Computed values

Ta3W2Co in #123
functional: HSE06
calculated electronic band gap: 0.00 eV